DFT results

cubic potassium tantalum oxide, initial structure: P4mm by r²SCAN => relative total energy (Pm3̄m phase taken as zero) -0.01 meV/atom, Poisson's ratio (Voigt–Reuss–Hill average) 0.236, polycrystalline longitudinal elastic wave velocity vl 7.478 km s⁻¹, transverse wave speed cT in a polycrystalline solid 4.398 km s⁻¹, elastic Debye temperature θD 621.0 K; vs experiment: Poisson's ratio = 0.27, Debye temperature = 594 K (cubic perovskite, from elastic constants)
tricopper germanide (I4/mmm, No. 139) by RPA@r2SCAN => relative total energy (Pm3̄m phase taken as zero) -2.72 meV/atom